1. In2Ga6Se7S, Te substituting for Se (site 1 of 7) in a sheet, 1 in 14: HSE06 calculated widest band gap in the vicinity of the Fermi level 2.505 eV, calculated occupied-unoccupied gap 2.505 eV